Computed values

Compound & Functional & Remark & Result \\
\hline
glassy Fe–Co–Ti–B (63 at.% Fe, 13 at.% Co, 10 at.% Ti and 14 at.% B) & DFT-r2SCAN & a learned potential made the glass & density 7.218 g/cm³; mean coordination 12.4; mean bond length 2.529 Å; formation energy -0.00926 eV/atom \\
Ge–As–Te glass (6 at.% Ge, 16 at.% As and 78 at.% Te) & r2SCAN+rVV10 & a learned potential made the glass & density 5.490 g/cm³; Young's modulus 18.1 GPa; mean coordination 2.41; mean bond length 2.728 Å; formation energy 0.111 eV/atom \\
(In0.65Ga0.35)2O3 glass & r2SCAN+rVV10 & a learned potential made the glass & density 6.398 g/cm³; Young's modulus 109 GPa; mean coordination of the cations 5.28; mean bond length 2.078 Å; formation energy -1.86 eV/atom \\
amorphous Hf62Al30Ta8 oxide & r2SCAN+rVV10 & a learned potential made the glass & density 7.903 g/cm³; Young's modulus 155 GPa; mean coordination of the cations 5.83; mean bond length 2.028 Å; formation energy -3.53 eV/atom \\
boron aluminum oxide glass (B0.53Al0.47O1.5) & r2SCAN+rVV10 & a learned potential made the glass & density 2.489 g/cm³; Young's modulus 87.0 GPa; mean coordination of the cations 3.77; mean bond length 1.623 Å; formation energy -2.83 eV/atom \\
TaSrNbOx glass (Ta:Sr:Nb = 62:21:17) & r2SCAN+rVV10 & a learned potential made the glass & density 6.573 g/cm³; Young's modulus 79.9 GPa; mean coordination of the cations 6.00; mean bond length 2.124 Å; formation energy -3.09 eV/atom \\
amorphous Al54B34Si12 oxide & r2SCAN+rVV10 & a learned potential made the glass & density 2.641 g/cm³; Young's modulus 95.0 GPa; mean coordination of the cations 3.97; mean bond length 1.675 Å; formation energy -2.93 eV/atom \\
TaPbAlOx glass (Ta:Pb:Al = 58:31:11) & r2SCAN+rVV10 & a learned potential made the glass & density 7.585 g/cm³; Young's modulus 64.3 GPa; mean coordination of the cations 5.52; mean bond length 2.124 Å; formation energy -2.71 eV/atom \\
amorphous Hf85Mg15 oxide & r2SCAN+rVV10 & a learned potential made the glass & density 8.961 g/cm³; Young's modulus 152 GPa; mean coordination of the cations 6.18; mean bond length 2.093 Å; formation energy -3.65 eV/atom \\
amorphous Si85Mg15 oxynitride with 19% N & r2SCAN+rVV10 & a learned potential made the glass & density 2.541 g/cm³; Young's modulus 91.1 GPa; mean coordination of the cations 4.08; mean bond length 1.726 Å; formation energy -2.54 eV/atom \\
AlLaYHfOx glass (Al:La:Y:Hf = 41:30:21:8) & r2SCAN+rVV10 & a learned potential made the glass & density 5.244 g/cm³; Young's modulus 107 GPa; mean coordination of the cations 5.71; mean bond length 2.205 Å; formation energy -3.57 eV/atom \\
As–Sb–Se glass (19 at.% As, 22 at.% Sb and 59 at.% Se) & r2SCAN+rVV10 & a learned potential made the glass & density 4.866 g/cm³; Young's modulus 17.4 GPa; mean coordination 2.47; mean bond length 2.548 Å; formation energy -0.112 eV/atom \\
amorphous La34Hf31Zr25Si10 oxide & r2SCAN+rVV10 & a learned potential made the glass & density 6.578 g/cm³; Young's modulus 107 GPa; mean coordination of the cations 6.35; mean bond length 2.235 Å; formation energy -3.66 eV/atom \\
amorphous Nb68Ti32 oxide & r2SCAN+rVV10 & a learned potential made the glass & density 4.176 g/cm³; Young's modulus 82.5 GPa; mean coordination of the cations 5.52; mean bond length 1.950 Å; formation energy -2.97 eV/atom \\
SiAlTiOx glass (Si:Al:Ti = 50:40:10) & r2SCAN+rVV10 & a learned potential made the glass & density 2.728 g/cm³; Young's modulus 96.5 GPa; mean coordination of the cations 4.21; mean bond length 1.717 Å; formation energy -3.05 eV/atom \\
Si–As–Sb–Se glass (12 at.% Si, 17 at.% As, 27 at.% Sb and 44 at.% Se) & r2SCAN+rVV10 & a learned potential made the glass & density 4.644 g/cm³; Young's modulus 18.7 GPa; mean coordination 2.72; mean bond length 2.529 Å; formation energy -0.159 eV/atom \\
SiBZnOx glass (Si:B:Zn = 37:32:31) & r2SCAN+rVV10 & a learned potential made the glass & density 2.938 g/cm³; Young's modulus 51.8 GPa; mean coordination of the cations 3.74; mean bond length 1.681 Å; formation energy -2.46 eV/atom \\
SnZnInMgOx glass (Sn:Zn:In:Mg = 49:26:15:10) & r2SCAN+rVV10 & a learned potential made the glass & density 6.206 g/cm³; Young's modulus 120 GPa; mean coordination of the cations 5.37; mean bond length 2.066 Å; formation energy -1.82 eV/atom \\
InSiOx glass (In:Si = 70:30) & r2SCAN+rVV10 & a learned potential made the glass & density 5.508 g/cm³; Young's modulus 92.8 GPa; mean coordination of the cations 5.11; mean bond length 2.031 Å; formation energy -2.17 eV/atom \\
zirconium titanium oxide glass (Zr0.56Ti0.44O2) & r2SCAN+rVV10 & a learned potential made the glass & density 4.841 g/cm³; Young's modulus 132 GPa; mean coordination of the cations 6.21; mean bond length 2.058 Å; formation energy -3.50 eV/atom \\
TaSiTiOx glass (Ta:Si:Ti = 60:22:18) & r2SCAN+rVV10 & a learned potential made the glass & density 5.770 g/cm³; Young's modulus 79.5 GPa; mean coordination of the cations 5.05; mean bond length 1.872 Å; formation energy -3.04 eV/atom \\
glassy Ni–Si–P (62 at.% Ni, 17 at.% Si and 21 at.% P) & DFT-r2SCAN & a learned potential made the glass & density 6.863 g/cm³; mean coordination 10.5; mean bond length 2.449 Å; formation energy -0.399 eV/atom \\
SiZnGeOx glass (Si:Zn:Ge = 54:34:12) & r2SCAN+rVV10 & a learned potential made the glass & density 3.351 g/cm³; Young's modulus 69.2 GPa; mean coordination of the cations 4.10; mean bond length 1.765 Å; formation energy -2.43 eV/atom \\
amorphous Si61Y39 oxide & a learned potential & - & density 3.441 g/cm³; number density 72.02 atoms/nm³; mean coordination of the cations 4.994 \\
Sn/Zn-doped In2O3 glass (14 cation % Sn and 10 cation % Zn) & r2SCAN+rVV10 & a learned potential made the glass & density 6.734 g/cm³; Young's modulus 109 GPa; mean coordination of the cations 5.55; mean bond length 2.136 Å; formation energy -1.76 eV/atom \\
Ga–Ge–As–Te glass (5 at.% Ga, 6 at.% Ge, 27 at.% As and 62 at.% Te) & a learned potential & - & density 5.333 g/cm³; number density 29.96 atoms/nm³; mean coordination 2.633 \\
As–Sb–Te–Se glass (17 at.% As, 27 at.% Sb, 50 at.% Te and 6 at.% Se) & r2SCAN+rVV10 & a learned potential made the glass & density 5.664 g/cm³; Young's modulus 20.2 GPa; mean coordination 2.65; mean bond length 2.788 Å; formation energy 0.0214 eV/atom \\
As–S glass (18 at.% As and 82 at.% S) & r2SCAN+rVV10 & a learned potential made the glass & density 2.443 g/cm³; Young's modulus 10.7 GPa; mean coordination 2.17; mean bond length 2.168 Å; formation energy 0.0216 eV/atom \\
SnZrZnOx glass (Sn:Zr:Zn = 71:15:14) & r2SCAN+rVV10 & a learned potential made the glass & density 6.278 g/cm³; Young's modulus 125 GPa; mean coordination of the cations 5.79; mean bond length 2.071 Å; formation energy -2.01 eV/atom \\
Sb–Te–S glass (18 at.% Sb, 44.3 at.% Te and 37.7 at.% S) & a learned potential & - & density 4.856 g/cm³; number density 32.31 atoms/nm³; mean coordination 2.458 \\
silicon lanthanum oxide glass (La/(Si+La) = 0.24) & a learned potential & - & density 3.226 g/cm³; number density 66.02 atoms/nm³; mean coordination of the cations 4.654 \\
Ge–Sb–Se–S glass (21 at.% Ge, 25 at.% Sb, 16 at.% Se and 38 at.% S) & r2SCAN+rVV10 & a learned potential made the glass & density 4.240 g/cm³; Young's modulus 23.0 GPa; mean coordination 2.72; mean bond length 2.463 Å; formation energy -0.176 eV/atom \\